First-principles data

a-InGaZnO4 (low density, 5.24 g/cc), O atom (bonded to 3 In and 1 Ga at 1.91 to 2.23 Å), sample 8, generated by quenching, no defect introduced by LAK on r2SCAN geometries (remark: such values missed their lab check; a learned potential made the glass) => quadrupole coupling C_Q of ¹⁷O -1.73 MHz
amorphous In-Ga oxide (In:Ga = 1:1), O atom (bonded to 2 In and 1 Ga; 2.85 Å from the defect) at an O vacancy holding one H (charge -1; as H on metal; the missing O was bonded to 1 In and 2 Ga; nearest metals Ga at 1.9 Å, Ga at 2.0 Å, In at 2.2 Å, In at 3.1 Å and Ga at 3.2 Å) by HSE06 on r2SCAN geometries (remark: such values missed their lab check; a learned potential made the glass; it may ionize in a larger cell; metals trap two of the electrons, and in HSE06 such forms are almost never as stable as charge +1) => quadrupole coupling C_Q of ¹⁷O 5.15 MHz
amorphous In-Ga-Zn-O (In:Ga:Zn = 4:2:3), O atom (bonded to 2 In and 1 Zn at 1.90 to 2.10 Å), sample 6, generated by quenching, no defect introduced by HSE06 on r2SCAN geometries (remark: such values missed their lab check; a learned potential made the glass) => quadrupole coupling C_Q of ¹⁷O 6.30 MHz
amorphous In-Ga-Zn-O (In:Ga:Zn = 2:3:1), O atom (bonded to 2 In and 1 Ga; to 3 In and 1 Ga without the defect; 1.75 Å from the defect) at an O vacancy (charge +2; the missing O was bonded to 1 In and 2 Ga; nearest metals Ga at 2.2 Å, In at 2.3 Å, Ga at 2.4 Å, Ga at 3.4 Å and Zn at 3.5 Å) by HSE06 on r2SCAN geometries (remark: such values missed their lab check; a learned potential made the glass) => quadrupole coupling C_Q of ¹⁷O 5.53 MHz
amorphous In-Zn oxide (In:Zn = 1:1), O atom (bonded to 2 In and 1 Zn; to 2 In and 2 Zn without the defect; 3.33 Å from the defect) at an O vacancy (charge +2; the missing O was bonded to 1 In and 3 Zn; nearest metals Zn at 2.3 Å, Zn at 2.3 Å, Zn at 2.5 Å, In at 2.5 Å and Zn at 3.0 Å) by HSE06 on r2SCAN geometries (remark: such values missed their lab check; a learned potential made the glass) => quadrupole coupling C_Q of ¹⁷O 3.45 MHz
amorphous In-Ga-Zn-O (In:Ga:Zn = 5:1:3), O atom (bonded to 3 In at 2.05 to 2.19 Å), sample 3, generated by quenching, no defect introduced by LAK on r2SCAN geometries (remark: such values missed their lab check; a learned potential made the glass) => quadrupole coupling C_Q of ¹⁷O 5.64 MHz
amorphous In-Ga-Zn-O (In:Ga:Zn = 3:1:2), O atom (bonded to 3 In and 1 Ga; 3.30 Å from the defect) at an O vacancy holding one H (charge +1; as H on metal; the missing O was bonded to 1 In, 1 Ga and 2 Zn; nearest metals Zn at 2.0 Å, Zn at 2.0 Å, In at 2.5 Å, Ga at 2.9 Å and Ga at 3.2 Å) by LAK on r2SCAN geometries (remark: such values missed their lab check; a learned potential made the glass) => quadrupole coupling C_Q of ¹⁷O 3.06 MHz
a-InGaO (In:Ga = 2:1), O atom (bonded to 3 In at 2.09 to 2.14 Å), sample 2, generated by quenching, no defect introduced by r2SCAN (remark: such values missed their lab check; a learned potential made the glass) => quadrupole coupling C_Q of ¹⁷O -3.04 MHz, field-gradient asymmetry η 0.86
a-GaZnO (Ga:Zn = 5:1), O atom (bonded to 3 Ga; 3.52 Å from the defect) at interstitial H (charge +1; as a hydroxyl; nearest metals Ga at 2.5 Å, Ga at 2.5 Å, Zn at 2.5 Å, Zn at 2.5 Å and Ga at 2.6 Å) by LAK on r2SCAN geometries (remark: such values missed their lab check; a learned potential made the glass; includes a lasting rearrangement of the glass) => quadrupole coupling C_Q of ¹⁷O 5.24 MHz
amorphous In2O3, O atom (bonded to 3 In at 2.03 to 2.10 Å), sample 2, generated by quenching, no defect introduced by LAK on r2SCAN geometries (remark: such values missed their lab check; a learned potential made the glass) => quadrupole coupling C_Q of ¹⁷O 5.56 MHz
amorphous In-Ga-Zn-O (In:Ga:Zn = 2:2:1), O atom (bonded to 1 In, 1 Ga and 2 Zn at 1.91 to 2.14 Å), sample 1, generated by quenching, no defect introduced by r2SCAN (remark: such values missed their lab check; a learned potential made the glass) => quadrupole coupling C_Q of ¹⁷O 1.96 MHz, field-gradient asymmetry η 0.79
a-InZnO (In:Zn = 1:5), O atom (bonded to 3 In and 1 Zn; 3.80 Å from the defect) at interstitial H (charge +1; as a hydroxyl; nearest metals Zn at 2.4 Å, Zn at 2.5 Å, Zn at 2.6 Å, Zn at 2.6 Å and Zn at 2.7 Å) by HSE06 on r2SCAN geometries (remark: such values missed their lab check; a learned potential made the glass; includes a lasting rearrangement of the glass; the sign means little, as η is near 1) => quadrupole coupling C_Q of ¹⁷O -2.70 MHz
a-GaZnO (Ga:Zn = 2:1), O atom (bonded to 3 Ga; to 3 Ga and 1 Zn without the defect; 3.31 Å from the defect) at an O vacancy (charge 0; the missing O was bonded to 1 Ga and 2 Zn; nearest metals Zn at 1.3 Å, Ga at 1.8 Å, Zn at 2.8 Å, Ga at 3.0 Å and Zn at 3.1 Å) by r2SCAN (remark: such values missed their lab check; a learned potential made the glass; includes a lasting rearrangement of the glass) => quadrupole coupling C_Q of ¹⁷O 3.43 MHz, field-gradient asymmetry η 0.11
amorphous In-Ga-Zn-O (In:Ga:Zn = 4:1:1), O atom (bonded to 3 In; 3.09 Å from the defect) at interstitial H (charge -1; as a hydroxyl; nearest metals Ga at 2.5 Å, Zn at 2.7 Å, In at 2.7 Å, Zn at 3.1 Å and In at 3.2 Å) by HSE06 on r2SCAN geometries (remark: such values missed their lab check; a learned potential made the glass; it may ionize in a larger cell; metals trap two of the electrons, and in HSE06 such forms are almost never as stable as charge +1) => quadrupole coupling C_Q of ¹⁷O 5.96 MHz
amorphous In-Ga-Zn-O (In:Ga:Zn = 2:1:2), O atom (bonded to 3 In and 1 Zn; 3.19 Å from the defect) at an O vacancy (charge 0; the missing O was bonded to 2 In and 2 Zn; nearest metals In at 2.0 Å, In at 2.2 Å, Zn at 2.6 Å, Zn at 3.1 Å and In at 3.7 Å) by LAK on r2SCAN geometries (remark: such values missed their lab check; a learned potential made the glass; it may ionize in a larger cell) => quadrupole coupling C_Q of ¹⁷O -3.57 MHz
amorphous In-Ga oxide (In:Ga = 3:1), O atom (bonded to 4 In; 3.85 Å from the defect) at interstitial H (charge -1; as H on metal; nearest metals In at 1.8 Å, In at 2.0 Å, Ga at 2.8 Å, In at 3.0 Å and Ga at 3.1 Å) by HSE06 on r2SCAN geometries (remark: such values missed their lab check; a learned potential made the glass; usually not the lowest form at this charge) => quadrupole coupling C_Q of ¹⁷O 2.55 MHz
amorphous In-Ga-Zn-O (In:Ga:Zn = 2:1:1), O atom (bonded to 2 Ga and 1 Zn; 2.66 Å from the defect) at interstitial H (charge -1; as H on metal; nearest metals Zn at 1.7 Å, Zn at 1.8 Å, In at 2.1 Å, In at 3.1 Å and In at 3.3 Å) by LAK on r2SCAN geometries (remark: such values missed their lab check; a learned potential made the glass; usually not the lowest form at this charge) => quadrupole coupling C_Q of ¹⁷O 5.14 MHz
a-GaZnO (Ga:Zn = 1:5), O atom (bonded to 1 Ga and 3 Zn; 2.81 Å from the defect) at an O vacancy holding one H (charge +1; as H on metal; the missing O was bonded to 1 Ga and 3 Zn; nearest metals Zn at 1.5 Å, Zn at 2.1 Å, Zn at 2.1 Å, Ga at 2.4 Å and Zn at 3.4 Å) by HSE06 on r2SCAN geometries (remark: such values missed their lab check; a learned potential made the glass) => quadrupole coupling C_Q of ¹⁷O -3.70 MHz
amorphous In-Ga-Zn-O (In:Ga:Zn = 1:2:1), O atom (bonded to 2 Ga and 2 Zn at 1.84 to 2.44 Å), sample 1, generated by quenching, no defect introduced by r2SCAN (remark: such values missed their lab check; a learned potential made the glass) => quadrupole coupling C_Q of ¹⁷O 3.95 MHz, field-gradient asymmetry η 0.73
amorphous In-Ga-Zn-O (In:Ga:Zn = 1:3:2), O atom (bonded to 1 In, 1 Ga and 2 Zn; to 2 Ga and 1 Zn without the defect; 3.82 Å from the defect) at interstitial H (charge -1; as a hydroxyl; nearest metals Ga at 2.4 Å, In at 2.7 Å, In at 2.8 Å, Ga at 3.1 Å and Zn at 3.4 Å) by HSE06 on r2SCAN geometries (remark: such values missed their lab check; a learned potential made the glass; metals trap two of the electrons, and in HSE06 such forms are almost never as stable as charge +1) => quadrupole coupling C_Q of ¹⁷O 2.04 MHz
amorphous In-Ga-Zn oxide (In:Ga:Zn = 1:3:6), O atom (bonded to 1 In, 2 Ga and 1 Zn at 1.84 to 2.36 Å), defect-free, quenched sample 2 by r2SCAN (remark: such values missed their lab check; a learned potential made the glass) => quadrupole coupling C_Q of ¹⁷O 3.38 MHz, field-gradient asymmetry η 0.48
amorphous In-Zn oxide (In:Zn = 1:2), O atom (bonded to 3 In and 1 Zn; 3.22 Å from the defect) at an O vacancy (charge 0; the missing O was bonded to 2 In and 2 Zn; nearest metals Zn at 1.7 Å, In at 1.8 Å, In at 2.1 Å, Zn at 2.9 Å and Zn at 3.5 Å) by LAK on r2SCAN geometries (remark: such values missed their lab check; a learned potential made the glass; it may ionize in a larger cell; the sign means little, as η is near 1) => quadrupole coupling C_Q of ¹⁷O -1.68 MHz
amorphous In-Ga-Zn-O (In:Ga:Zn = 10:1:1), O atom (bonded to 3 In; 3.71 Å from the defect) at an O vacancy (charge 0; the missing O was bonded to 3 In; nearest metals In at 1.8 Å, In at 1.8 Å, In at 3.0 Å, In at 3.2 Å and In at 3.5 Å) by LAK on r2SCAN geometries (remark: such values missed their lab check; a learned potential made the glass) => quadrupole coupling C_Q of ¹⁷O 3.79 MHz
amorphous In-Ga-Zn-O (In:Ga:Zn = 2:1:3), O atom (bonded to 1 In and 3 Zn at 2.00 to 2.14 Å), sample 2, generated by quenching, no defect introduced by HSE06 on r2SCAN geometries (remark: such values missed their lab check; a learned potential made the glass; the sign means little, as η is near 1) => quadrupole coupling C_Q of ¹⁷O 1.79 MHz